crystal & symmetry & case & method & ρλ along the c-axis [10⁻¹⁶ Ω m²] \\
\hline
IrBaGe3 & I4mm & - & r²SCAN & 15.44 \\
Cu2PtHf3 & P4/mmm & - & r²SCAN & 15.38 \\
InCu5 & R32 & - & PBEsol & 7.446 \\
Sn2Ca2GeP & P4mm & - & r²SCAN & 57.15 \\
NiPtCa2Ge2 & P-4m2 & - & r²SCAN & 32.66 \\
IrPtLaGe2 & I-4m2 & - & r²SCAN & 15.94 \\
Al2Ir2La & I4/mmm & - & r²SCAN & 8.602 \\
ScNb2Zn & P4/mmm & - & r²SCAN & 13.83 \\
LaTa2Ir2 & I4/mmm & - & r²SCAN & 20.06 \\
CuMgSrSi2 & I-4m2 & - & r²SCAN & 22.26 \\
Cu3InY2 & P4mm & constrained to the Y2AgCu3 lattice & r²SCAN & 24.84 \\
ZrLaGe & P4/nmm & - & r²SCAN & 49.95 \\